the solution-phase equilibrium [Ga(C4H4O6)(H2O)4]⁺ ⇄ [Ga(C4H3O6)(H2O)3] + H⁺ + H2O (solvent: water) (ligand, in any protonation state: L-tartrate) was studied in r²SCAN-D4/SMD//B3LYP-D4 with 12 explicit outer waters (remark: the same calculation in ωB97M-V/SMD missed its lab check; the method's mean absolute error on like measurements is 2.6 log units), where its pK_a at 25 °C equals 0.9.